Calculated properties

Crystal  Symmetry  Case  Functional  Remark  Formation energy [eV per atom]
ScCoBC  Pmm2  1 + 1 superlattice  RPA@r2SCAN  doubtful: it includes the strain energy of another functional's geometry  -0.28
La2Au8InAg  P-4m2  2 + 2 superlattice  hybrid DFT (HSE06)  -  -0.51
Mg2Pt2AlGa  P-6m2  1 + 1 superlattice  BEEF-vdW  -  -0.71
PdSe2  Pa-3  -  DFT-LDA  doubtful: it includes the strain energy of another functional's geometry  -0.30
RbKAgP  Ama2  -  hybrid DFT (HSE06)  -  -0.35
Ti8CoIr  P4/m  1 + 1 superlattice  DFT (r2SCAN)  -  -0.30
Ag2SnAsP  P2/m  1 + 1 superlattice  SevenNet-0 (machine-learned potential)  -  0.07
Ba2SbSnP  P21/m  -  optPBE-vdW  -  -0.88
Ba2Cu3  R-3m  -  TM  doubtful: it includes the strain energy of another functional's geometry  0.22
Cs2Zn2AsP  P-6m2  1 + 1 superlattice  DFT (PBEsol)  -  -0.40
NiPtO4  P-3m1  2 + 2 superlattice  hybrid DFT (HSE06)  doubtful: it includes the strain energy of another functional's geometry  -0.45
Sr2Ag2PBi  P3m1  -  DFT-LDA  doubtful: it includes the strain energy of another functional's geometry  -0.66
MgCdC3  P2/c  2 + 2 superlattice  DFT (r2SCAN)  -  0.48
Mn2FeAl  P4/mmm  -  AM05  doubtful: it includes the strain energy of another functional's geometry  -0.08
Sr2MgGa7  P-4m2  -  PET-OMat-S (machine-learned potential)  -  -0.41
BaPd2Ga  R-3m  -  DFT (r2SCAN)  -  -0.72